Compound, System, Theory, Remark, Nearest-neighbor distance of Hf [Å]
Hf interstitial in a-Si3N4, "net charge +1, mean of per-cell minimum-energy sites", DFT (r2SCAN), this method missed its lab check; a learned potential made the glass; the guest binds to a flaw of the glass in some cells; charge or spin leaves the guest in some cells, 2.03